DFT results

Task: estimate the LDA result for Sb_V (site 1 of 2) in triclinic W2V2S7Se (space group P1) (1 out of 4).
Answer: density of states within about 0.4 eV of the Fermi level 0.391 states/eV per atom, net spin moment of the cell 0.000 μB and largest spin moment on one atom 0.000 μB

Q: What does PBEsol give for orthorhombic AgCuIn2Te2S2 (space group Fmm2)?
A: The volume is 26.5 Å³/atom.

Q: What does vdW-DF2 give for a (010) slab of monoclinic palladium selenide (Pd5Se4) (space group P21/c) (9.2 Å thin film)?
A: The work function is 5.22 eV.

Task: estimate the HISS result for TiNiGe2 (space group P4/nmm).
Answer: density of states within about 0.2 eV of the Fermi level 0.464 states/eV per atom